1. a shorted capacitor of polar (Pca21) ZrO2 (111) between Ru(0001) electrodes, 6 cation planes thick, hcp Ru strained to fit the film, abrupt single-domain model, polarization counted from cubic fluorite, with 1/2 O added and 1/2 H added for each outermost cation at its top interface, polarized toward the top interface: PBEsol on r2SCAN+rVV10 geometries (remark: not checked against measurements) out-of-plane internal field E_int in the film (positive if parallel to the polarization) 3.6 MV/cm
2. amorphous oxide with a metal composition of In:Ga:Zn = 3:1:1, O atom (bonded to 3 In and 1 Zn; 3.87 Å from the defect) at interstitial H (charge +1; as a hydroxyl; nearest metals In at 2.6 Å, In at 2.6 Å, In at 2.6 Å, Ga at 2.7 Å and In at 2.8 Å): HSE06 on r2SCAN geometries (remark: such values missed their lab check; a learned potential made the glass; includes a lasting rearrangement of the glass) ¹⁷O quadrupolar coupling constant C_Q 3.09 MHz
3. monoclinic HfO2 (space group P21/c), vacancy of Hf next to interstitial H, net spin 0 μB at charge -1 and 1 μB at charge -2, in a metastable form at charge -2: DD-r2SCAN (remark: one charge is never the lowest (negative U)) total mass-weighted distortion ΔQ (-1/-2) 6.61 amu^½ Å, largest atomic displacement between the -1 and -2 charge states 0.87 Å
4. otherwise unpassivated InSb(110) surface, reaction C(CH3)3* → H* + CH2C(CH3)2(g) (β-hydride elimination; the group's β H atom goes to the In atom that bore the alkyl) at two bonded surface atoms (In-C(CH3)3 and bare Sb), 1.80 nm² cell: r2SCAN+rVV10 (remark: not checked against measurements) energy of reaction to the separated products 1.30 eV
5. the gas-phase oxidative addition RhCl(CO)2 + GeH4 → RhH(GeH3)Cl(CO)2: transition-state theory with Eckart tunneling on ωB97M-V//ωB97X-D3(BJ) (remark: this method missed its lab check on rates; in ωB97M-V at 300 °C it's limited by collisions, so only an upper bound; overstated, as the saddle lies below the reactants; may be far slower at low pressure) log₁₀ reaction probability per collision (100 °C, high-pressure limit) 0.0, log₁₀ reaction probability per collision (200 °C, high-pressure limit) 0.0, log₁₀ reaction probability per collision (300 °C, high-pressure limit) 0.0, log₁₀ reaction probability per collision (400 °C, high-pressure limit) 0.0
6. Ru(10-10) with 1.1 O per nm² on its terrace, etch step *RuO3 + *O → RuO4(g) (the Ru is an adatom, and takes O from the terrace), 0.92 nm² cell: r2SCAN+rVV10 (remark: r2SCAN+rVV10's magnetism here may be an artefact; the saddle may be that of another motion) r(Ru-O) at the TS, bond formed 3.14 Å, lower bound for the TS imaginary mode (magnitude) 176 cm⁻¹
7. gas-phase ligand exchange Pt(MeCp)(CH3)3 + Al(C2H5)3 → Pt(C2H5)(MeCp)(CH3)2 + Al(C2H5)2(CH3): r2SCAN-D4//ωB97X-D3(BJ) (remark: not checked against measurements) ΔH_rxn at 298 K -20.5 kJ/mol
8. wurtzite-structure ZnO with 25% of its cation sites occupied by Ca, (0001) film at +3% biaxial strain, one quasi-random Zn36Ca12O48 cell: r²SCAN (remark: the same calculation in r2SCAN+rVV10 missed its lab check) high-frequency dielectric constant perpendicular to the c axis 3.96, ε∞ (E ∥ c) 3.93
9. amorphous oxide with a metal composition of In:Ga:Zn = 1:2:1, O atom (bonded to 3 Ga; 2.82 Å from the defect) at an O vacancy (charge 0; the missing O was bonded to 1 In and 3 Ga; nearest metals Ga at 1.4 Å, In at 2.0 Å, Ga at 2.3 Å, Ga at 2.6 Å and Ga at 3.5 Å): LAK on r2SCAN geometries (remark: such values missed their lab check; a learned potential made the glass) ¹⁷O quadrupolar coupling constant C_Q 6.22 MHz
10. (0001)-oriented α-Al2O3 with its surface hydroxylated to 15.3 bridging OH per nm², C atom (in a molecule with no bond to the surface; bonded to 3 H and C) of intact adsorbed HexSH, coverage 0.73 per nm²: HSE06 ΔSCF on r2SCAN+rVV10 geometries (remark: its lab check passed, but had no case like this) BE(C 1s) relative to E_vac of the surface prior to adsorption (single-line experimental calibration) 289.49 eV
11. bare (0001)-oriented rhenium surface, ordered monolayer of the thiol C10H5F17S (R-SH → RS* + ½ H2, R = 1H,1H,2H,2H-perfluorodecyl), 2.54 molecules per nm², 1 per cell: rev-vdW-DF2 (remark: this kind of calculation missed its lab check; such tilts were far too large) chain tilt angle from the surface normal 47 °
12. CH2OH(ads) on Rh(111) at a preadsorbed hfac coverage of 1.3 nm⁻², 1.57 nm² cell, hfac: hexafluoroacetylacetonate: RPBE//rev-vdW-DF2 (remark: the same calculation in rev-vdW-DF2 missed its lab check on clean surfaces; the clean surface's cell may differ in width) ΔE_ads relative to the clean surface (positive = weaker adsorption) -0.21 eV
13. ZnO, O_{i} center, net spin 1 μB at charge +1 and 0 μB at charge 0: r2SCAN + one-dimensional multiphonon theory with HSE06 coupling (remark: one charge would lose its carrier to a band; from an extrapolated curve; such values missed their lab check badly, and real capture can be far faster) hole capture cross-section σp at 300 K via direct multiphonon emission, defect charge q = 0 before capture 4.9e-20 cm²
14. adsorption of SF6 on bare hexagonal La2O3(0001), coverage 0.83 per nm², reacted: split into SF4 (on La) and 2 × F (on La), 2 S-F bonds opened: rev-vdW-DF2//r2SCAN+rVV10 (remark: not checked against measurements; other products may be lower) E_ads for reactive adsorption from the gas phase (negative if exothermic) -1.71 eV
15. 4H-SiC, Be_{C} center, 4H polytype, charge +4, on the C site with 4 Si at 1.89 Å: r²SCAN (remark: such values missed their lab check; the frozen core may make Si's shifts 10 to 20% too large) Si 2p core-electron binding energy shift ΔCEBE referenced to defect-free bulk (initial-state model, mean of 2 atoms at a distance of 2.0 Å from the defect centre) 2.24 eV, initial-state shift in Si 2p core-electron binding energy (ΔCEBE) from its perfect-crystal value, for a single atom 2.1 Å from the defect center 2.37 eV, Si 2p core-electron binding energy shift ΔCEBE referenced to defect-free bulk (initial-state model, mean of 3 atoms at a distance of 3.0 Å from the defect centre) 1.87 eV, initial-state shift in Si 2p core-electron binding energy (ΔCEBE) from its perfect-crystal value, for a single atom 3.1 Å from the defect center 2.07 eV
16. IGZO (space group P2/m), Tc-for-Ga substitution, Ga and Zn ordered in rows, charge +1, spin 3/2, about Cs symmetry, nucleus: Tc with 5 O at 1.89 to 2.09 Å, part of the defect and with the most spin: PBEsol on HSE06 geometries (remark: transition-metal guests' couplings missed their lab check; the orbital term is left out, and may be large) ⁹⁹Tc Fermi contact coupling -209 MHz, technetium-99 anisotropic hyperfine coupling b (A∥ = a + 2b) -14.4 MHz